DFT results

* CuPtNi2Al2 in Amm2, uniaxial strain ε = +0.8% along [001]: LDA calculated band gap 0.00 eV
* Ti2WB2 in P4/mbm: HSE06 calculated band gap 0.00 eV
* Ca3ScNSb2 in Immm: HSEsol calculated band gap 0.41 eV
* BeCdSe2 in I-42d: HSE06 calculated band gap 2.85 eV
* YInCu2Te4 in P2/m: evGW@r2SCAN calculated band gap 0.28 eV
* C10H6N2O2 in P-1: HSE06+D3(BJ) calculated band gap 2.69 eV
* Pb2SnZr3O9 in P4/mmm, with the lattice vectors of Pb2SnTi3O9: LDA calculated band gap 2.00 eV
* Cd3Be2Se4Te in R3m, +3% strain along [0001], no Poisson relaxation: LDA calculated band gap 0.00 eV
* Ta4Au in Fmmm, biaxially strained by +1.6% in the (001) plane, cell otherwise fixed: optB88-vdW calculated band gap 0.00 eV
* ZrTaGaC in P3m1: HSE06 calculated band gap 0.00 eV
* Zr2GeC MAX phase: PBEsol calculated band gap 0.00 eV
* Mo4AuGeC2 in P-6m2, -1.6% uniaxial strain along [11-20]: HISS calculated band gap 0.00 eV
* Sc5PdSi4 in P4/mmm: PBEsol calculated band gap 0.00 eV
* Si9C7 in P3m1: rSCAN calculated band gap 0.00 eV
* HfNb3Co8Al4 in Pm-3m: PBEsol calculated band gap 0.00 eV
* C6H8N2O2 in P2_1/c, 4.5 GPa: BEEF-vdW calculated band gap 2.08 eV
* Sr2P2O2Se3 in C2/m: HSE06 calculated band gap 1.13 eV
* ordered SnS1.2Te0.8 in P3m1, under biaxial strain of -0.8% in the (0001) plane: r2SCAN+D3(BJ) calculated band gap 0.00 eV
* ZnTe in P6_3/mmc, 2 GPa: TM calculated band gap 0.00 eV; vs observed: ZnTe (cubic, F-43m) at ambient pressure: band gap 2.28 eV (300 K, direct)
* Ag4SiGeS6 in P1: AM05 calculated band gap 0.75 eV
* Rb2AgCrI6 in P-3m1, AFM stacking of FM (10-10) layers: r²SCAN calculated band gap 0.97 eV
* Ga2CrTeO8 in Cmmm: HSE06 calculated band gap 2.11 eV
* W2V2S5Te3 in Pm, under biaxial strain of -2.25% in the (100) plane: LDA calculated band gap 0.00 eV
* Hg2Zn5S4Se3 in R3m: LDA calculated band gap 0.00 eV
* Tl2NiCl5 in I4mm: HSE06 calculated band gap 1.73 eV
* SrPbNb4O12 in P2/m: HSE06 calculated band gap 3.83 eV
* O1-NiO2, uniaxial strain ε = +0.8% along [1-100]: HSE06+D3 (remark: doubtful: the k-points may have missed a band edge, or a crossing of bands) calculated band gap 2.60 eV
* C4H6N2S2Sn in Pmmn: r2SCAN+D3(BJ) calculated band gap 4.20 eV
* wurtzite AlAs in P6_3mc, uniaxial strain ε = -2% along [0001]: PBE0@PBE calculated band gap 2.90 eV; vs observed: unstrained AlAs (phase not stated): band gap 2.2 eV (at 0 or 4 K)
* SrIr4P3 in P4/mmm: rSCAN calculated band gap 0.00 eV
* Hg5Cu3 in P4/mmm: HSE06 (remark: doubtful: it relaxed to a cell whose proportions differ from the given one's by over 8%) calculated band gap 0.00 eV
* C6H8N3S5Re in P-1: LDA calculated band gap 1.29 eV